{"formula": "SiH3 on (CH3)3CN/Mo(110) at a precoverage of 1.7 (CH3)3CN/nm²", "case": "1.75 nm² cell", "xc": "rev-vdW-DF2", "remark": "an adsorbed state may be short-lived", "shortest bond from adsorbate Si to surface Mo [Å]": 2.51, "shortest bond from adsorbate H to surface Mo [Å]": 1.86, "longest Si-H bond length within the adsorbate [Å]": 1.72}
{"formula": "SiBr2Cl(ads) on Mo3Si(110) with Si termination", "xc": "rev-vdW-DF2", "shortest bond from adsorbate Si to surface Mo [Å]": 2.45, "shortest bond from adsorbate Si to surface Si [Å]": 2.89, "shortest bond from adsorbate Br to surface Mo [Å]": 2.88, "Cl-Si bond length within the adsorbate [Å]": 2.08, "Si-Br bond length within the adsorbate [Å]": 2.44}